DFT results

formula; symmetry; case; functional; remark; result
AlH adsorbed on an aluminum-terminated γ-TiAl(110) slab; -; -; rev-vdW-DF2; -; "net Bader charge on the adsorbate -0.21 e; work function change on adsorption (one adsorbate per 1.37 nm²) 0.11 eV; highest harmonic wavenumber of the adsorbate 1844 cm-1"
amorphous In-Ga-Zn oxide (In:Ga:Zn = 1:1:4); -; In atom (bonded to 5 O at 2.06 to 2.18 Å), defect-free, quenched sample 1; r2SCAN; "such values missed their lab check, which had only other elements; a learned potential made the glass"; "quadrupole coupling C_Q of ¹¹⁵In 88 MHz; field-gradient asymmetry η 0.73"
the aqueous cleavage of the B-O bond of [BF3-OH]⁻ by HF; -; 3 further explicit waters, etchant at 1 mol/L, direct path with no adduct; PBE0-D3(BJ)/SMD//B3LYP-D4; this method missed its lab check; "Gibbs energy of the reactant complex relative to the separated reactants (25 °C) 12.5 kJ/mol; Gibbs energy of the transition state relative to the separated reactants (B-F forms and B-O breaks, 25 °C) 117.2 kJ/mol; Gibbs energy of the product complex relative to the separated reactants (25 °C) -4.3 kJ/mol"
Y- and Nb-codoped o-ZrO2 (Pca2₁), Y at 3.12% and Nb at 3.12% of the cation sublattice; -; stress-free, one Zr30YNbO64 SQS, homogeneous ferroelectric reversal, oxygen shifting across the cation planes via the Pbcm phase; PBEsol; "the same calculation in r2SCAN+rVV10 missed its lab check; real films switch at far lower fields"; "intrinsic coercive field from the path's steepest slope (forward) 14.5 MV/cm; intrinsic coercive field from the path's steepest slope (backward) 14.7 MV/cm"
Si3Ge:C (P-4m2, [C] = 2.5×10²⁰ cm⁻³, 2.08% of Ge sites); -; ordered alloy, periodically repeated neutral dopants, lattice constants fixed at the undoped r2SCAN values, no SOC; r2SCAN; not checked against measurements; number of free carriers per dopant in the host's bands 0.00
reaction Ru(cymene)(tmm)(g) + 28 N2O(g) → Ru(s) + 14 CO2(g) + 10 H2(g) + 28 N2(g); -; cymene: p-cymene, tmm: trimethylenemethane; r2SCAN+rVV10//rev-vdW-DF2; this method missed its lab check, putting depositions too far uphill; "electronic reaction energy -64.66 eV; reaction free energy with each gas at 1 bar (200 °C) -82.97 eV; reaction free energy with each gas at 1 bar (300 °C) -86.15 eV; reaction free energy with each gas at 1 bar (400 °C) -89.41 eV"
loss of one O atom from adsorbed HCO to the Co/Si-terminated CoSi2(110) surface, leaving CH* and O*; -; -; harmonic transition-state theory on optB88-vdW//rev-vdW-DF2; the same calculation in rev-vdW-DF2 missed its lab check on barriers; "log10 of the forward rate constant in s⁻¹ (200 °C) 8.4; log10 of the forward rate constant in s⁻¹ (300 °C) 9.2; log10 of the forward rate constant in s⁻¹ (400 °C) 9.7; log10 of the backward rate constant in s⁻¹ (300 °C, per site at unit coverages) -3.9"
monoclinic HfO2(-111) with hydroxyl coverages of 2.3 OH/nm² (terminal) and 2.3 OH/nm² (bridging); -; "reaction O-H* + O-HfCl3* → (O)2HfCl2* + HCl (later ligand exchange; following O-H* + HfCl4 → O-HfCl3* + HCl; the grafted Hf is bonded to two O and one OH of the surface), in-plane supercell area 1.31 nm²"; RPBE//r2SCAN+rVV10; r2SCAN+rVV10 missed its lab check on barriers; "activation barrier 1.27 eV; reverse barrier (from the adsorbed products) 0.01 eV; overall barrier (largest rise from any state to a later one, desorption included) 1.27 eV"
(211) twin boundary in θ-CuAl2; -; -; r2SCAN; -; radius of the largest interstitial hole, to the nearest nucleus 2.11 Å
amorphous SiO2 (OH/Si = 1/6, modeled as Si36O75H6); -; one H2 molecule; transition-state theory on PBE0-D3(BJ) on r2SCAN+rVV10 geometries; "not checked against measurements; the glass is a bond-switching model; uncertain by an order of magnitude or more; a real film may be far more permeable"; "log10 of the permeability in mol/(m s Pa) (dilute gas, 25 °C, median over 5 cells) -19.8; log10 of the permeability in mol/(m s Pa) (dilute gas, 200 °C, median over 5 cells) -17.4; log10 of the permeability in mol/(m s Pa) (dilute gas, 400 °C, median over 5 cells) -16.2"
amorphous indium gallium zinc oxide with an atomic ratio of In:Ga:Zn = 1:4:1; -; "Ga atom (neighbours O at 1.88, 1.92, 1.93 and 2.32 Å; H at 1.53 Å; nearest metal Ga at 3.08 Å; 1.53 Å from the defect) at an O vacancy holding one H (charge -1; as H on metal; the missing O was bonded to 1 In and 2 Ga; nearest metals Ga at 1.7 Å, In at 1.8 Å, Ga at 2.3 Å, Ga at 3.2 Å and Ga at 3.3 Å)"; r2SCAN; "not checked against measurements; a learned potential made the glass; metals trap two of the electrons, and in HSE06 such forms are almost never as stable as charge +1; without the cell's charged background, about 0.2 eV higher per unit of positive charge; with the core hole its sign may differ"; "initial-state Ga 1s binding-energy shift (relative to its element's mean in the defect-free film) -0.32 eV; initial-state Ga 1s binding-energy shift (relative to the same atom without the defect) -0.29 eV"
initially bare Ge(100), with buckled dimers (p(2×2)), after adsorbing 4.7 F per nm²; -; removal of one surface atom as GeF4(g), 1.28 nm² cell; HSE06//r2SCAN+rVV10; "not checked against measurements; an upper bound"; removal energy (at the easiest site found, with any ligands taken from the surface) 3.51 eV
H-passivated Si(100)-2×1 with each dimer atom bonded to one H; -; "reaction Hf(MeCp)2Me(OMe) → Hf(MeCp)2(OMe)* + Me* (opening one of the surface's Si-Si bonds; Hf(MeCp)2Me(OMe) = methoxo(methyl)bis(methylcyclopentadienyl)hafnium), 1.18 nm² slab cell, gas phase at 10 Pa"; transition-state theory on optB88-vdW//r2SCAN+rVV10; "r2SCAN+rVV10 missed its lab check on sticking probabilities; from a constrained structure, not a true saddle; with estimated vibrations"; log10 of the rate constant of the reaction from the adsorbed state in s⁻¹ (250 °C) -0.4
bare α-Al2O3(0001); -; "surface Al atom (bonded to 3 O, and to O of the adsorbate; 0.4 Å above the adsorbate-free surface's top heavy atom) beside adsorbed atomic O, coverage 0.73 per nm²"; PBEsol ΔSCF on r2SCAN+rVV10 geometries; -; core-level Al 2p3/2 binding-energy shift (relative to the substrate's own line) 0.31 eV
Fe; Im-3m; C–vacancy complex, FM order, 5 Fe around C, vacancy creation included, C from CH4 decomposition with H2 evolution; PBEsol on rescaled RPBE geometries; not checked against measurements; "solution energy (without zero-point energy) 3.54 eV; solution energy (with zero-point energy from RPBE) 2.97 eV"
an extra O atom in amorphous TiN; -; in one cell, at the highest saddle of the easiest endless path, with nearby atoms Ti 1.90, Ti 1.95, Ti 1.97, Ti 2.13 Å away, without zero-point energy; RPBE on rescaled r2SCAN geometries; "not checked against measurements; for H in metallic glasses such barriers are mostly above the measured ones; a learned potential made the glass"; activation energy of permeation (per atom, from triplet O2 gas) -0.96 eV
a-SiO2 slab with 4.1 surface OH per nm²; -; "tricarbonyl(trimethylenemethane)ruthenium adsorbed on a full inhibitor layer of acetic acid (bound by AcOH + OH* → C2H3O2* + H2O; 3.4 per nm²), less one molecule per cell,, in-plane cell area 1.45 nm²"; transition-state theory on HSE06-D3(BJ)//r2SCAN+rVV10; "not checked against measurements; one patch of a glass that a learned potential made; the slab has a lower form; with estimated vibrations"; "Arrhenius activation energy of molecular desorption (250 °C) 0.54 eV; log10 of the rate constant of molecular desorption in s⁻¹ (150 °C) 11.1; log10 of the rate constant of molecular desorption in s⁻¹ (250 °C) 12.4"
OsSi; Pm-3m; 0.2 at.% excess Si; PBEsol + transition-state theory with r2SCAN vibrations; "the same calculation in r2SCAN missed its lab check on diffusion in compounds; a lower path may exist"; "Arrhenius activation energy at 300 °C of the net-transport (not tracer) diffusivity of Si 3.87 eV; log10 of the net-transport (not tracer) diffusivity of Si in cm²/s at 100 °C -53.6; log10 of the net-transport (not tracer) diffusivity of Si in cm²/s at 300 °C -37.6; log10 of the net-transport (not tracer) diffusivity of Si in cm²/s at 400 °C -32.1"
reaction MoF3(g) + e⁻ → MoF2⁺(g) + F(g) + 2e⁻; -; -; r2SCAN-D4//ωB97X-D3(BJ); not checked against measurements; thermochemical threshold energy at 0 K 14.36 eV
Σ19 (331)[1-10] symmetric tilt grain boundary in fcc Ag; -; -; r2SCAN; not checked against measurements; work of separation 1.61 J/m²
polar o-HfO2 with 12.5% of the cations replaced by Pr and 3.12% of the O sites left vacant as compensation; -; stress-free, one Hf28Pr4O62 SQS, monodomain, 1 = long axis, 3 = polarization direction with fluorite as the nonpolar reference; PBEsol; "not checked against measurements; the polar phase is strongly distorted"; "elastic constant C44 73 GPa; elastic constant C55 61 GPa; elastic constant C66 82 GPa"
gas-phase ion-pair formation e⁻ + SnMeCl → SnCl⁺ + CH3⁻ + e⁻; -; -; B2GP-PLYP-D3(BJ)//ωB97X-D3(BJ); not checked against measurements; thermochemical threshold energy at 0 K 9.50 eV
amorphous AlOF; -; reaction Al(CH3)3* → Al vacancy + Al(CH3)3(g) at a top Al atom (originally bonded to 4 F and 2 O), in a rebuilt form of the surface, 1.39 nm² cell; rev-vdW-DF2//r2SCAN+rVV10; "not checked against measurements; a state may be metastable; one site of one small amorphous model"; desorption energy of the etch product 2.03 eV
*Mo(HF)(NH)F3 → *Mo(NH)F3 + *HF on β-Mo2N(001) (Mo/N-terminated); -; -; RPBE//rev-vdW-DF2; this method puts whole depositions too far uphill; reaction energy (each species adsorbed separately) 0.00 eV
reaction iPr-amd* + O* → CH3CH(CH3)NC(CH3)NC(CH3)CH3* + OH* on Cu(111); -; iPr-amd: N,N'-diisopropylacetamidinate; harmonic transition-state theory on optB88-vdW//rev-vdW-DF2; the same calculation in rev-vdW-DF2 missed its lab check on barriers; "log10 of the forward rate constant in s⁻¹ (200 °C, per site at unit coverages) 4.5; log10 of the forward rate constant in s⁻¹ (300 °C, per site at unit coverages) 6.0; log10 of the forward rate constant in s⁻¹ (400 °C, per site at unit coverages) 7.0; log10 of the backward rate constant in s⁻¹ (300 °C, per site at unit coverages) 6.8"
a single Cu adatom on Ta(110) with Sn in a quarter of its top layer; -; -; r2SCAN+rVV10; the added element's arrangement is assumed; energy change on exchange with a surface atom 0.110 eV
TaAl3; I4/mmm; D022 structure, in tension along [110], other stresses relaxed; r2SCAN; -; lowest phonon frequency (over a small supercell's wavevectors without the translations, negative if imaginary, at 15% tensile strain) 1.75 THz
Ga-doped tetragonal (P42/nmc) Hf0.5Zr0.5O2 with Ga on 6.25% of cation sites and compensating vacancies on 1.56% of O sites; -; in-plane lattice fixed to the polar phase's (111) plane at +1% biaxial strain, most stable orientation of this phase, one Hf15Zr15Ga2O63 special quasirandom structure; r2SCAN; "the same calculation in r2SCAN+rVV10 missed its lab check; the tetragonal cell is distorted, and is tetragonal only on average"; energy relative to the polar Pca21 film 14.3 meV per formula unit
elementary step HN(CH3)2* + * → N(CH3)2* + H* on Mo5Si3(110) with Si termination; -; -; r2SCAN+rVV10//rev-vdW-DF2; not checked against measurements; reaction energy (each species adsorbed separately) -0.78 eV
vapor-phase conversion of Ru(C6H6) into RuH(C6H6)(OH) via H2O oxidative addition; -; -; transition-state theory with Eckart tunneling on r2SCAN-D4//ωB97X-D3(BJ) (ωB97X-V for some structures); "the same calculation in ωB97M-V missed its lab check on rates; needs a change of spin, so may be far slower; may be far slower at low pressure"; "log10 of the rate constant in cm³ molecule⁻¹ s⁻¹ (100 °C, singlet path, high-pressure limit) -12.9; log10 of the rate constant in cm³ molecule⁻¹ s⁻¹ (200 °C, singlet path, high-pressure limit) -12.9; log10 of the rate constant in cm³ molecule⁻¹ s⁻¹ (300 °C, singlet path, high-pressure limit) -12.9; log10 of the rate constant in cm³ molecule⁻¹ s⁻¹ (400 °C, singlet path, high-pressure limit) -12.8"
gas-phase reaction BCl2(OiPr) → BCl2(OH) + propene; -; -; transition-state theory on CCSD(T)//PBE0-D3(BJ); not checked against measurements; "log10 of the high-pressure rate constant in s⁻¹ (200 °C) -12.6; log10 of the high-pressure rate constant in s⁻¹ (300 °C) -8.0; log10 of the high-pressure rate constant in s⁻¹ (400 °C) -4.8"
native molybdenum oxide, modeled as amorphous MoO3 with 4.1 OH groups per nm², compared with amorphous SiO2 with 4.1 OH groups per nm²; -; "initial uptake of tricarbonyl(trimethylenemethane)ruthenium after the inhibitor acetic acid (100 Pa; a layer with a one-molecule gap in each cell wherever it stays), 10 Pa precursor partial pressure"; transition-state theory on HSE06-D3(BJ)//r2SCAN+rVV10 (no better than guessing on published processes); "r2SCAN+rVV10 missed its lab check on sticking probabilities; first steps on ideal surfaces, not a film's selectivity; one patch of a glass that a learned potential made; the reference surface relaxed to a lower form; the slab has a lower form; this approach missed its lab check on selectivity; uptake on oxidised Mo is rough"; log10 of the uptake rate on oxidised Mo over that on SiO2 (150 °C) 4.2